With HSE06 on r²SCAN geometries, we obtain for an O atom (bonded to 2 In and 1 Ga; 3.78 Å from the defect) at an O vacancy holding two H (charge 0; as two H on metals; the missing O was bonded to 2 In and 2 Zn; nearest metals Zn at 1.8 Å, In at 2.2 Å, In at 2.4 Å, Zn at 2.6 Å and Ga at 3.3 Å) in non-crystalline In–Ga–Zn oxide with [In]:[Ga]:[Zn] = 1:1:2 (remark: such values missed their lab check; a learned potential made the glass; the sign means little, as η is near 1) a C_Q (e²qQ/h) of ¹⁷O of 4.33 MHz.

With transition-state theory on r²SCAN+rVV10, we obtain for the reaction AsH3(g) + Cl* → AsH2* + HCl(g) (exchange with a surface group; the molecule's H atom bonds to the surface group's Cl atom, and the rest of the molecule stays on the surface) at a surface Al atom on AlAs(110), otherwise clean (a neighbouring As is H-terminated, 1.36 nm² supercell) (remark: not checked against measurements; the barrier may be largely the molecule's release from another site; the products lie above the transition state; the saddle may be that of another motion) a log10 reaction rate (s⁻¹ per free site, from the gas, 1 Torr, 400 °C) of -4.3, a log10 reaction rate (s⁻¹ per free site, from the gas, 1 Torr, 550 °C) of -3.0, a log10 reaction rate (s⁻¹ per free site, from the gas, 1 Torr, 700 °C) of -2.1, a log10 of the rate constant (s⁻¹) for reaction from the adsorbed state at 400 °C of -1.2, a log10 of the rate constant (s⁻¹) for reaction from the adsorbed state at 550 °C of 1.4 and a log10 of the rate constant (s⁻¹) for reaction from the adsorbed state at 700 °C of 3.2.

With ωB97M(2) with measured sublimation enthalpies and rev-vdW-DF2's formation energy of the solid, we obtain for the overall reaction Ni(CH$_{2}$CHCH$_{2}$)$_{2}$(g) + 3 Al(CH$_{3}$)$_{3}$(g) = NiAl(s) + 2 Al(CH$_{2}$CHCH$_{2}$)(CH$_{3}$)$_{2}$(g) + 5 CH$_{3}$(g) (remark: the same calculation in ωB97M-V missed its lab check) an enthalpy of reaction at 298 K of 7.87 eV.

Calculations on C on N's site next to Zn on Al's site in wurtzite AlN (space group P63mc) (charge -1, spin 1/2, about C3v symmetry, nucleus: Al with 3 N at 1.89 to 1.92 Å and 1 C at 1.91 Å, 1.91 Å from the atom with the most spin, mean of 3 alike) with HSE06 hybrid DFT (remark: the isotropic part lacks core polarization) yield an aluminum-27 A-tensor principal value closest to zero of -22.0 MHz, an aluminum-27 A-tensor principal value ranked second by magnitude of -27.3 MHz and a ²⁷Al principal hyperfine constant A$_{ii}$ (largest in magnitude) of -27.9 MHz.

Calculations on the reaction Ti(N(CH3)2)3Cp(g) + 2 SiH4(g) → TiSi2(s) + C2H4(g) + 3 HCN(g) + 6 CH4(g) with RPBE//rev-vdW-DF2 (remark: this method missed its lab check, putting depositions too far uphill) yield a reaction energy (electronic) of -1.36 eV, a free energy of reaction, ΔG$_{r}$, at 200 °C and a partial pressure of 1 bar for each gas of -6.32 eV, a free energy of reaction, ΔG$_{r}$, at 300 °C and a partial pressure of 1 bar for each gas of -7.34 eV and a free energy of reaction, ΔG$_{r}$, at 400 °C and a partial pressure of 1 bar for each gas of -8.34 eV.

With HSE06 on r²SCAN geometries, we obtain for an In atom (bonded to 4 O; 4.00 Å from the defect) at interstitial H (charge -1; as H on metal; nearest metals Zn at 1.6 Å, Zn at 1.7 Å, Ga at 3.0 Å, Ga at 3.1 Å and Zn at 3.6 Å) in non-crystalline In–Ga–Zn oxide with [In]:[Ga]:[Zn] = 1:1:4 (remark: such values missed their lab check, which had only other elements; a learned potential made the glass; usually not the lowest form at this charge) a ¹¹⁵In quadrupolar coupling constant C_Q of 263 MHz.

With DFT (PBEsol), we obtain for the band of the O-H stretch of hydrogen-bonded OH bonded to two Zn (one mode per cell) at the reacting site after the step O-H* + WF6 → O-WF5* + HF on amorphous InGaZnO4 with 6.9 OH per nm² (1.2 nm² cell) (remark: such values missed their lab check in r2SCAN+rVV10; one small patch, and a learned potential made the glass; the product may have lower forms) a harmonic frequency of 3525 cm^-1.

Calculations on a Fe–Li defect pair (Fe$_{\mathrm{Ga}}$–Li$_{\mathrm{Ga}}$) in wurtzite gallium nitride (space group P6$_{3}$mc, No. 186) (charge +1, spin 3, about Cs symmetry, nucleus: Ga with 4 N at 1.93 to 1.96 Å, 3.2 Å from the atom with the most spin, mean of 2 alike, the higher in isotropic coupling's size of 2 such) with PBEsol on HSE06 geometries (remark: may be spin-contaminated; not a gapped ground state in this method; the isotropic part lacks core polarization) yield a ⁶⁹Ga isotropic hyperfine coupling of 13.1 MHz and an anisotropic part (A∥ − a$_{iso}$)/2 of the ⁶⁹Ga hyperfine interaction of 1.98 MHz.

Calculations on the recoil ejection of Br from the surface of a-HfO$_{2}$, initially bare, after adding HBr at 0.8 nm⁻² (momentum imparted along the outward normal to the topmost atom, Br, held to the surface by 1 Br-Hf bond, 1.19 nm² surface cell at 0 K) with r²SCAN molecular dynamics (remark: not checked against measurements; the fragment may still share charge with the slab where its flight was stopped; a learned potential made the glass) yield an outward kinetic energy of escaped bromine (estimated, 5.534 eV recoil) of 0.02 eV.

Calculations on an N vacancy with added F near the interface of SiO2 on GaN(1-100) (0.5 Å into the GaN from interface 1) with HISS (remark: one site in one model; shallow levels aren't counted) yield a lowest-energy charge state with the Fermi level at the GaN valence band edge of 2 e and a q(E$_{F}$ = E$_{CBM}$), GaN of 0.00 e.

With HSE06 hybrid DFT, we obtain for a V_O–H complex near the Si(001)/Si$_{4}$O$_{5}$N$_{2}$ interface (at a depth of 0.6 Å in the Si from interface 2) (remark: one site in one model) a net spin magnetic moment in charge state 0 of 1 μB, a H–Si bond length, the shortest bond of the H atom, in charge state 0 of 1.471 angstrom, an intrinsic atomic orbital charge, H atom, q = 0 of -0.14 e and a peak single-atom spin from Hirshfeld population analysis, on Si, in the 0 charge state of 0.46 μB.

With r²SCAN ΔSCF on r²SCAN+rVV10 geometries, we obtain for a C atom (bonded to 2 O and C, and to Si of the surface) of intact adsorbed acetic acid on bare Si(111), with adatoms and rest atoms (2×2) (coverage 0.65 per nm²) (remark: the real surface's full reconstruction is left out; at best metastable, as a reacted form is lower; a bond of the surface opens) a C 1s core-level binding energy (CLBE, from the surface's pre-adsorption vacuum level, aligned to one measured peak) of 291.95 eV.

Calculations on a surface O atom (bonded to H and Zn, and to In of the adsorbate; 0.6 Å above the adsorbate-free surface's top heavy atom) beside the adsorbed product of the step O-H* + InCp → O-In* + CpH on hydroxylated wurtzite ZnO(0001) with a bridging OH density of 5.6 × 10¹⁴ cm⁻² (adsorbed at an areal density of 0.92/nm²) with r²SCAN on r²SCAN+rVV10 geometries (remark: the slab has an unscreened polarization field; the product may have lower forms) yield a ground-state Bader charge of O of -1.28 e and a Bader charge on core-ionised O, counting the hole's positive charge of -0.84 e.

Calculations on F on O's site in amorphous In-Ga-Zn oxide (In:Ga:Zn = 3:2:1) (charge +1, as a fluoride ion, with F bonded to In at 2.21 Å, In at 2.23 Å) with r2SCAN meta-GGA (remark: a learned potential made the glass) yield a wavenumber of the highest harmonic normal mode of the defect in a frozen host of 332 cm^-1 and a net atomic charge of that F from Bader analysis of -0.80 e.

With DLPNO-CCSD(T)/CBS//B3LYP-D4 plus ωB97M-V/SMD solvation, we obtain for the aqueous cleavage of the Si-H bond of SiH2(NH2)-H (a cluster model of hydrogen-rich nitride or polysilazane) by HF (explicit solvation by 3 further H2O, 1 mol dm⁻³ etchant, associative mechanism as an alternative to the lowest route found) (remark: this method missed its lab check) an activation free energy at 25 °C (largest rise from the reactants or any earlier minimum) of 120.1 kJ/mol.

With ωB97M-V//r²SCAN+rVV10, we obtain for the reaction H2S(g) → SH* + H* (dissociative adsorption; SH goes to the In atom and H to the As atom) at two bonded surface atoms (bare In and bare As) on clean InAs(110) (1.57 nm² cell) (remark: not checked against measurements) a ΔE$_{ads}$ before reaction (negative if bound) of -0.72 eV and a reaction energy relative to the separated reactants of -0.85 eV.

With G0W0@ωB97X-D3(BJ)//ωB97X-D3(BJ), we obtain for gaseous ZnMe2(PH3) (name: dimethyl(phosphine)zinc) an electron binding energy of occupied level 1, numbered downward from the highest with degenerate levels taken together of 9.1 eV.

Calculations on the reaction O-H* + O-Sn(OMe)3* → (O)2Sn(OMe)2* + MeOH (later ligand exchange; following O-H* + Sn(OMe)4 → O-Sn(OMe)3* + MeOH; the grafted Sn is bonded to one O and one OH of the surface) on amorphous SiO$_{2}$ with a surface OH density of 4.1 nm⁻² (calculated in a cell of 1.45 square nanometers) with HSE06-D3(BJ)//r²SCAN+rVV10 (remark: r2SCAN+rVV10 missed its lab check on barriers; one patch of a glass that a learned potential made) yield a barrier height ΔE‡ of 0.60 eV, a back-reaction barrier from the surface-bound products of 0.64 eV and an overall energy barrier including desorption (largest rise from any state to a subsequent one) of 0.75 eV.

With DFT-LDA, we obtain for Hf$_{0.75}$Zr$_{0.25}$O$_{2}$:Sc (Pca2₁, 12.5% cation-site substitution, 3.12% of O sites vacant for charge balance) (0 GPa, Hf$_{21}$Zr$_{7}$Sc$_{4}$O$_{62}$ quasirandom supercell, single configuration, single domain, 1-axis on the long axis, 3-axis on the polarization vector as defined from cubic fluorite) (remark: not checked against measurements; the polar phase is strongly distorted) a piezoelectric constant e$_{31}$ of 0.56 C/m², a piezoelectric constant e$_{32}$ of -0.91 C/m², a piezoelectric constant e$_{15}$ of 0.40 C/m² and a piezoelectric constant e$_{24}$ of 0.99 C/m².

With r2SCAN meta-GGA, we obtain for Ca-Zr co-doped wurtzite AlN with 8.33% Ca and 8.33% Zr on the cation sites ((0001) layer under equibiaxial strain of +3%, one Al$_{40}$Ca$_{4}$Zr$_{4}$N$_{48}$ special quasi-random cell, domain-wall-free polarity inversion through the h-BN-like layered structure) (remark: not checked against measurements) a transition-state energy for polarization switching, relative to the initial polar state of 190.0 meV per formula unit, an energy of the switched state referenced to the as-built state, dopants staying on the same sites of 9.1 meV per formula unit and a spontaneous polarisation along c, taken as half the switched charge of 106.0 μC cm⁻².

With PBE0-D3(BJ)//ωB97X-D3(BJ), we obtain for the gas-phase dissociative ionization e⁻ + Co(SiH3)(CO)2 → Co(SiH3)(CO)⁺ (rearranged) + CO + 2 e⁻ (remark: not checked against measurements; a ground state's spin is unsure) a 0 K thermochemical threshold energy of 8.60 eV.

With r²SCAN+rVV10, we obtain for the etch step Cl2(g) → Cl (on a further Ge) + Cl (on the site's own Ge), with the surface's Ge-Ge and Ge-Ge parted, and Ge-H formed (the first reaction of Cl2 near the Ge-Ge chain bond of (*Ge)(*GeH)2GeH) on Ge(110):H (1 H per top Ge) (computational cell spanning 1.36 nm² in the surface plane) a scissile Cl–Cl bond length in the transition-state geometry of 2.37 angstrom and a lower bound on the magnitude of the TS imaginary frequency of 271 cm^-1.

With HSE06 hybrid DFT, we obtain for a Sc–vacancy defect pair (Sc$_{\mathrm{Si}}$–V$_{\mathrm{C}}$) in 4H-silicon carbide (4H polytype, charge 0, spin 1/2, on the hexagonal site of C and the quasi-cubic site of Si, about Cs symmetry, nucleus: Si with 3 C at 1.86 to 1.88 Å, with the most spin) a net spin within the atom's Voronoi cell of 0.328 electrons, a s-orbital spin population in the atom's PAW sphere of 0.026 electrons, a l = 1 component of the spin population in the atom's PAW sphere of 0.125 electrons and an integrated d spin density inside the atomic PAW sphere of 0.006 electrons.

Calculations on the reaction Co(tmeda)Cl2* → Co(tmeda)Cl* + Cl* on Si-terminated CoSi2(111) precovered with 8.1 H per nm² (1.49 nm² cell, tmeda: tetramethylethylenediamine) with harmonic transition-state theory on rev-vdW-DF2 (remark: this method missed its lab check on clean surfaces' barriers; the layer has a lower arrangement that the search missed; the barrier may be far too high, as the path may not begin at the reactant's lowest pose; the barrier may be far too high, as the top wasn't joined to the reactant; no saddle, as the path falls straight to the products; may be too fast, as any rise to the separated fragments isn't counted) yield a decadic logarithm of the reactive sticking coefficient at 300 °C in the absence of blocking by the layer of 0.0.